DFT results

Crystal; Space group; System; Theory; Nearest-neighbor distance of F in bulk, q = +1 [Å]; Löwdin atomic charge on F in the bulk (q = +1) [e]
hexagonal SiC; P6_3mc; substitutional F on the C site at the Si core of the vacancy Frank partial, 4H polytype, b = 1/4[0001], line direction ⟨11-20⟩, fault plane (0001), lowest-energy core found, one defect every 12.3 Å along the line; r2SCAN; 1.79; -0.42